Calculated properties

| Compound | Symmetry | System | Theory | Result |
|---|---|---|---|---|
| CuPt-type In0.5Al0.5P | - | -3% biaxial (0001) strain at constant perpendicular cell length | r2SCAN meta-GGA | energy relative to the unstrained cell 26.55 meV/atom; mean in-plane stress, positive in tension -6.539 GPa |
| SnSiO4 | Cmmm | +2% uniaxial strain along [001] | rigid-ion Morse (force field) | energy relative to the unstrained cell 3.687 meV/atom; uniaxial stress, positive in tension 5.781 GPa |
| ordered Ta0.5Nb0.5As2 | #8 | -1.5% uniaxial deformation along [001] | DFT (PBEsol) | energy relative to the unstrained cell 3.192 meV/atom; uniaxial stress, positive in tension -3.857 GPa |
| niobium arsenide | #109 | applied [100]–[001] shear of +1.8% | r2SCAN meta-GGA | energy relative to the unstrained cell 1.397 meV/atom; shear stress 1.440 GPa |
| Mo3Cr | Immm | -1% biaxial strain in the (001) plane | SevenNet-0 (machine-learned potential) | energy relative to the unstrained cell 1.587 meV/atom; mean in-plane stress, positive in tension -1.572 GPa |
| MgSnBr6 | #148 | (0001) in-plane biaxial strain of +3% | SevenNet-0 (machine-learned potential) | energy relative to the unstrained cell 4.295 meV/atom; mean in-plane stress, positive in tension 0.592 GPa |
| Rh10SnPb | #12 | +2% uniaxial deformation along [100] | PET-OMat-S (machine-learned potential) | energy relative to the unstrained cell 3.532 meV/atom; uniaxial stress, positive in tension 3.738 GPa |
| AlB2N3 | #156 | +0.5% uniaxial deformation along [11-20] | optPBE-vdW | energy relative to the unstrained cell 0.243 meV/atom; uniaxial stress, positive in tension 2.276 GPa |
| Pb2SnSe2Te | #164 | (10-10) in-plane biaxial strain of +4.5% | r²SCAN+SOC | energy relative to the unstrained cell 27.87 meV/atom; mean in-plane stress, positive in tension 3.134 GPa |
| InAl2P2As | #119 | -1.2% uniaxial deformation along [110] | GFN1-xTB (tight binding) | energy relative to the unstrained cell 0.568 meV/atom; uniaxial stress, positive in tension -0.658 GPa |
| CsYSnCl6 | P312 | -0.75% biaxial strain in the (0001) plane | mBEEF | energy relative to the unstrained cell 0.493 meV/atom; mean in-plane stress, positive in tension -0.234 GPa |
| Mo2IrSi3 | #123 | (110) in-plane biaxial strain of +1% | PET-OMat-S (machine-learned potential) | energy relative to the unstrained cell 2.408 meV/atom; mean in-plane stress, positive in tension 2.693 GPa |
| ordered Hf0.5Zr0.5O2 | #31 | +3% uniaxial deformation along [100] | r2SCAN meta-GGA | energy relative to the unstrained cell 7.193 meV/atom; uniaxial stress, positive in tension 7.525 GPa |
| ordered In0.5Al0.5P0.5As0.5 | #25 | -3.6% biaxial (010) strain at constant perpendicular cell length | BEEF-vdW | energy relative to the unstrained cell 33.02 meV/atom; mean in-plane stress, positive in tension -6.304 GPa |
| InAlWO6 | #163 | +3% biaxial (0001) strain at constant perpendicular cell length | DFT (PBEsol) | energy relative to the unstrained cell 27.60 meV/atom; mean in-plane stress, positive in tension 12.55 GPa |
| CdI2-type vanadium diiodide | - | +3% uniaxial deformation along [1-100] | MACE-MPA-0+D3(BJ) (machine-learned potential) | energy relative to the unstrained cell 5.235 meV/atom; uniaxial stress, positive in tension 1.730 GPa |
| Cs2KZrOH5 | #107 | -0.5% uniaxial deformation along [100] | r2SCAN meta-GGA | energy relative to the unstrained cell 0.050 meV/atom; uniaxial stress, positive in tension -0.159 GPa |
| Ba2CdB2O6 | C2/m | +3% uniaxial strain along [010], other dimensions held | PET-OMat-S (machine-learned potential) | energy relative to the unstrained cell 7.077 meV/atom; uniaxial stress, positive in tension 5.050 GPa |
| FrCs3Br4 | #65 | (010) in-plane biaxial strain of -1.5% | r²SCAN+D3(BJ)-ATM | energy relative to the unstrained cell 2.535 meV/atom; mean in-plane stress, positive in tension -0.582 GPa |
| B31 nickel monosilicide | - | (100) in-plane biaxial strain of +1% | r2SCAN meta-GGA | energy relative to the unstrained cell 2.324 meV/atom; mean in-plane stress, positive in tension 2.899 GPa |
| CdSiF6 | R-3 | +2% biaxial strain in the (10-10) plane, other dimensions held | DFT (PBEsol) | energy relative to the unstrained cell 2.233 meV/atom; mean in-plane stress, positive in tension 1.338 GPa |
| RuN2 | Pnnm | +4.5% uniaxial strain along [001] | DFT (PBEsol) | energy relative to the unstrained cell 20.23 meV/atom; uniaxial stress, positive in tension 15.91 GPa |
| baddeleyite-type NbNO | P21/c | +1.5% biaxial strain in the (010) plane, other dimensions held | r²SCAN+D3(BJ) | energy relative to the unstrained cell 8.525 meV/atom; mean in-plane stress, positive in tension 8.249 GPa |
| ordered Al0.25In0.25Ga0.5As0.75Sb0.25 | #38 | (001) in-plane biaxial strain of +1.5% | DFT (PBEsol) | energy relative to the unstrained cell 3.149 meV/atom; mean in-plane stress, positive in tension 1.292 GPa |
| ZrSe3 | P21/m | -1.5% biaxial strain in the (001) plane | r²SCAN+D3(BJ) | energy relative to the unstrained cell 4.487 meV/atom; mean in-plane stress, positive in tension -2.048 GPa |
| hexagonal tungsten disilicide | #180 | +0.8% uniaxial deformation along [11-20] | r2SCAN meta-GGA | energy relative to the unstrained cell 1.068 meV/atom; uniaxial stress, positive in tension 3.184 GPa |
| ordered Sn0.25Si0.75 | #166 | (0001) in-plane biaxial strain of -1.5% | DFT (PBEsol) | energy relative to the unstrained cell 5.231 meV/atom; mean in-plane stress, positive in tension -2.430 GPa |
| Al2SiS | #122 | -1% uniaxial deformation along [100] | r2SCAN meta-GGA | energy relative to the unstrained cell 0.437 meV/atom; uniaxial stress, positive in tension -0.625 GPa |
| NaAg4Br5 | #139 | (001) in-plane biaxial strain of +1.6% | r2SCAN meta-GGA | energy relative to the unstrained cell 2.209 meV/atom; mean in-plane stress, positive in tension 0.859 GPa |
| Mg2Al2Te4Se | P-3m1 | -0.5% uniaxial strain along [1-100] | rVV10 | energy relative to the unstrained cell 0.127 meV/atom; uniaxial stress, positive in tension -0.277 GPa |
| ordered Cd0.2Zn0.8Se0.2Te0.8 | #160 | (10-10) in-plane biaxial strain of +2.4% | r2SCAN meta-GGA | energy relative to the unstrained cell 8.939 meV/atom; mean in-plane stress, positive in tension 2.038 GPa |
| LaAuSe2 | C2/m | -3% biaxial strain in the (001) plane, other dimensions held | r2SCAN meta-GGA | energy relative to the unstrained cell 17.96 meV/atom; mean in-plane stress, positive in tension -3.338 GPa |